When solid W(C9H14Si)2 (C9H14Si has SMILES C[Si](C)(C)c1ccccc1) (molecular crystal, space group P212121, 4 formula units per primitive cell, hypothetical packing copied from the Cr analogue) is calculated with PBE0-D4//rev-vdW-DF2 (remark: the same calculation in rev-vdW-DF2 missed its lab check on differences between like compounds), the static sublimation energy (no vibrations) is 114.9 kJ/mol, the sublimation enthalpy at 298 K (estimated as the static energy minus 2RT) is 110.0 kJ/mol and the D4 dispersion part of the static sublimation energy is 133.7 kJ/mol.
We ran r²SCAN on a CuInP2S6-type monolayer of CuInP2Se6 (at +1% biaxial strain, relaxed from a polar start, dipole pointing up) (remark: the same calculation in r2SCAN+rVV10 missed its lab check) and found that its height of the mobile cation above the layer's middle is 1.341 Å.
We ran LAK on r2SCAN geometries on a Ga atom (bonded to 4 O; to 5 O without the defect; 2.05 Å from the defect) at an O vacancy holding one H (charge +1; as H on metal; the missing O was bonded to 2 In and 1 Ga; nearest metals In at 2.0 Å, Ga at 2.0 Å, In at 2.1 Å, Ga at 3.2 Å and Zn at 3.6 Å) in amorphous 2:1:2 indium-gallium-zinc oxide (remark: such values missed their lab check; a learned potential made the glass; includes a lasting rearrangement of the glass) and found that its quadrupole coupling C_Q of ⁷¹Ga is 21.6 MHz.
When gaseous Pt(NH2)(acac) (name: (acetylacetonato)(amido)platinum) is calculated with binary-encounter-Bethe (BEB) theory on Hartree-Fock orbitals with an ωB97M-V threshold (remark: not checked against measurements), the total electron-impact ionization cross section at 50 eV is 20.5 Å², the total electron-impact ionization cross section at 70 eV is 22.1 Å², the total electron-impact ionization cross section at 100 eV is 22.0 Å², the total electron-impact ionization cross section at 200 eV is 18.1 Å², the total electron-impact ionization cross section at 500 eV is 11.0 Å² and the total electron-impact ionization cross section at 1000 eV is 6.72 Å².
When near-interfacial oxygen vacancy in the HfO2/Si(001) system (1.0 Å into the amorphous HfO2 from interface 2, the lower (001) face of Si against HfO2, total charge +1, reaction: H in the O vacancy → the vacancy + H on a nearby anion) is calculated with HISS (remark: one path at one site in one model; not checked against measurements), the forward barrier is 1.70 eV, the reverse barrier is 0.87 eV and the reaction energy (final less initial state) is 0.83 eV.
We ran HISS on As on Ga's site near the interface of Al2O3 on As-terminated GaAs(001) (2.5 Å into the GaAs from interface 2, the lower As-terminated (001) face of GaAs against Al2O3, at a site bonded to 4 As) (remark: one site in one model; shallow levels aren't counted) and found that its stable charge with the Fermi level at the VBM of GaAs is 2 e and its stable charge with the Fermi level at the CBM of GaAs is 0.00 e.
When an N vacancy plus F close to the interface between Al2O3 and the (0001) face of GaN (Ga-face GaN(0001)/Al2O3, interface no. 1, 1.5 Å on the GaN side) is calculated with r²SCAN (remark: one site in one model; the defect moves or rebonds away from this site; includes a wider rearrangement of the stack; its depth differs with its charge; not checked against measurements), the binding energy (positive if bound) relative to interstitial F 5.1 Å into the GaN (Fermi level at the CBM of GaN) is 2.32 eV.
When the aqueous oxidation of the Si-H bond of Si(SiH3)2F-H (a cluster model of silicon) by H2O2 with HCl (3 further explicit waters, etchant at 1 mol/L, its parts already together, multistep oxidation) is calculated with LC-ωPBE-D3(BJ)/SMD//B3LYP-D4 (remark: this method missed its lab check), the Gibbs energy of the reactant complex relative to the separated reactants (25 °C) is 8.2 kJ/mol, the Gibbs energy of the intermediate relative to the separated reactants (adduct, 25 °C) is 64.1 kJ/mol, the Gibbs energy of the second transition state relative to the separated reactants (H-O forms, Si-H breaks and O-O breaks, 25 °C) is 132.6 kJ/mol and the Gibbs energy of the product complex relative to the separated reactants (25 °C) is -430.0 kJ/mol.
We ran DD-r2SCAN on a copper atom occupying a lanthanum lattice site (Cu_La) in hexagonal La2O3 (spin state with total moment 2 μB for defect charge +2 and 1 μB for defect charge +1) (remark: it has rearranged away from the named sites; the same atoms are lower as another defect; the host itself traps this carrier about as well) and found that its transition level above valence band (+2/+1) is 1.06 eV and its transition level below conduction band (+2/+1) is 4.97 eV.
When an isolated slab with 6 metal-atom layers built from bulk P21/c Hf0.5Zr0.5O2 in the (111) orientation (Hf–Zr alternating planes, no adsorbates, 2 Y_Hf + 1 V_O / 49 Å², dopants in the outermost cation layer) is calculated with LDA on r2SCAN+rVV10 geometries (remark: not checked against measurements), the solution energy (taking up bixbyite Y2O3 and giving off monoclinic HfO2) is -0.266 eV per Y and the change on doping in the vacuum-level step (face near the dopants minus far face) is -0.33 eV.
We ran rev-vdW-DF2 on r2SCAN+rVV10 geometries on single S atom on free-standing 1L h-BN with a four-atom vacancy of one N plus its three first neighbours (remark: barely checked against measurements; bonds of the sheet break open) and found that its energy relative to an adatom on the pristine sheet (at its deepest site) is -4.82 eV.
We ran r²SCAN on Mg on Al's site next to S on N's site in wurtzite AlN (P63mc) (charge 0) (remark: such values missed their lab check) and found that its initial-state N 1s binding-energy shift from the perfect crystal (mean over 3 atoms 2.4 Å from the defect's centre) is -0.82 eV, its initial-state N 1s binding-energy shift from the perfect crystal (one atom 3.4 Å from the defect's centre) is 0.10 eV and its initial-state N 1s binding-energy shift from the perfect crystal (one atom 3.7 Å from the defect's centre) is 0.28 eV.
When a Cl atom (bonded to Cu of the surface) of reacted SiMe3Cl (split into C3H9Si (on Cu and O) and Cl (on Cu)) on bare Cu2O(111) (coverage 0.81 per nm²) is calculated with PBEsol ΔSCF on r2SCAN+rVV10 geometries (remark: not checked against measurements; another termination may be more stable; the surface is metastable, as it has a lower form; includes a rearrangement of the slab; other products may be lower), the core-level Cl 2p3/2 binding-energy shift (relative to Cl bonded to Si in gaseous SiMe3Cl) is -2.12 eV.
We ran DD-RSH-CAM on a vanadium atom occupying an aluminum lattice site in Al8SbAs7 (F-43m) (ordered alloy, 16e site, 3 As + 1 Sb neighbours at a mean 2.49 Å) (remark: this method missed its lab check on levels) and found that its emission width at 300 K (hole capture at charge -1) is 0.27 eV.
When an N vacancy (charge -1; 4.0 Å into the Al0.25Ga0.75N from the interface at the Ga face (0001) of Al0.25Ga0.75N; nearest its centre are Al at 1.8 Å, Ga at 1.8 Å and Ga at 1.9 Å) in a stack of Al2O3 on Al0.25Ga0.75N(0001) is calculated with PBEsol on HSE06 geometries (remark: atoms' shifts narrowly missed their lab check; one small model of the interface; the glass has partly ordered), the initial-state N 1s binding-energy shift caused by the defect (mean over 2 atoms 3.1 Å from the defect's centre, the higher in value of 2 sorts there) is -0.30 eV, the initial-state Ga 2p binding-energy shift caused by the defect (one atom 3.1 Å from the defect's centre) is -0.38 eV, the initial-state N 1s binding-energy shift caused by the defect (one atom 3.2 Å from the defect's centre, the lower in value of 2 sorts there) is -0.52 eV, the initial-state N 1s binding-energy shift caused by the defect (mean over 2 atoms 3.2 Å from the defect's centre, the higher in value of 2 sorts there) is -0.34 eV, the initial-state N 1s binding-energy shift caused by the defect (one atom 3.3 Å from the defect's centre, the 3rd highest in value of 3 sorts there) is -0.67 eV and the initial-state N 1s binding-energy shift caused by the defect (one atom 3.3 Å from the defect's centre, the 2nd highest in value of 3 sorts there) is -0.53 eV.
When the band of the Hf-O stretch of OH bonded to Hf (mixed with the motion of the slab's own bonds; the highest in wavenumber of 3 such; one mode per cell) at the reacting site before the step Hf-O-H* + GaMe3 → Hf-O-GaMe2* + CH4 (earlier: HfCl4 binds at O-H and loses Cl as HCl, then H2O replaces the grafted group's Cl with OH, releasing HCl (three times)) on SiO2(101) (α-cristobalite, 4.9 single silanols/nm²) (1.6 nm² supercell) is calculated with r2SCAN+rVV10 (remark: not checked against measurements; less sure, as it couples to atoms that were held), the infrared intensity (per cell, field normal to the surface) is 98 km/mol.